r2SCAN+rVV10 gives TlEr3Te2 [C2/m] a formation energy of -1.19 eV per atom. DFT (r2SCAN) predicts that Cs2S2O6 [P63mc] has a formation energy of -1.78 eV per atom. DFT (r2SCAN) gives ZrF [Fm-3m] (no spin) a formation energy of -1.45 eV per atom. hybrid DFT (HSE06) gives orthorhombic CaY2S4 [Pnma, No. 62] a formation energy of -2.31 eV per atom.